First-principles data

| crystal | space group | functional | enthalpy of formation [eV atom⁻¹] |
|---|---|---|---|
| NdCoSi4 | Cmmm | DFT-PBE | -0.2 |